Simulation summary

When Mo2 S8 Ti1 V1 (P-6m2) is calculated with DFT (LDA), the average DOS within approximately ±0.4 eV of the Fermi level is 0.331 states/eV per atom, the spin polarization near the Fermi level is -2.42 % and the largest on-site spin moment is 0.277 μB.
When C7 Hf1 Ta4 W2 (R3m) ((0001) in-plane biaxial strain of +0.75%) is calculated with DFT (r2SCAN), the average DOS within approximately ±0.4 eV of the Fermi level is 0.329 states/eV per atom, the strain energy is 2.070 meV per atom and the average in-plane normal stress (+ tensile, − compressive) is 4.271 GPa.
We ran DFT-PBEsol on Ni3 O4 (Fd-3m) ((001)-plane biaxial strain: +3%, cell clamped out of plane) and found that its average DOS within approximately ±0.4 eV of the Fermi level is 0.706 states/eV per atom, its strain energy is 23.21 meV per atom and its average in-plane normal stress (+ tensile, − compressive) is 12.52 GPa.
When Pt2 Ru1 Si8 Ti1 (P2/m) (P = 4 GPa) is calculated with SCAN, the average DOS within approximately ±0.4 eV of the Fermi level is 0.332 states/eV per atom.
We ran BLYP on Fe3P2O10 (C2/m) (-1% uniaxial strain along [100]) and found that its average DOS within approximately ±0.4 eV of the Fermi level is 0.316 states/eV per atom, its spin polarization near the Fermi level is -31.35 % and its largest on-site spin moment is 3.780 μB.
When Ba2MnHgS4 (P4/mmm) (no spin) is calculated with r²SCAN+rVV10, the average DOS within approximately ±0.4 eV of the Fermi level is 0.718 states/eV per atom.
When Ti5Nb2NiSi8 (Pm) (+1% biaxial strain in the (001) plane) is calculated with DFT (r2SCAN), the average DOS within approximately ±0.4 eV of the Fermi level is 0.460 states/eV per atom, the strain energy is 2.091 meV per atom and the average in-plane normal stress (+ tensile, − compressive) is 2.418 GPa.
We ran DFT-PBEsol on Nb1 S7 Se1 W3 (P3m1) and found that its average DOS within approximately ±0.4 eV of the Fermi level is 0.207 states/eV per atom.
When ζ-MnZn13 is calculated with DFT-PBEsol, the average DOS within approximately ±0.4 eV of the Fermi level is 0.303 states/eV per atom, the spin polarization near the Fermi level is -14.04 % and the largest on-site spin moment is 1.569 μB.
When Nb1 S7 Se1 Sn3 (P3m1) is calculated with rev-vdW-DF2, the average DOS within approximately ±0.4 eV of the Fermi level is 0.229 states/eV per atom.
When Pt2 S2 Se1 Te1 (C2/m) is calculated with DFT (LDA), the average DOS within approximately ±0.4 eV of the Fermi level is 0.218 states/eV per atom.
When B4 Nb2 Sc1 V1 (P1) (59% unlike-species pairs, P1 ordering) is calculated with revPBE, the average DOS within approximately ±0.4 eV of the Fermi level is 0.427 states/eV per atom.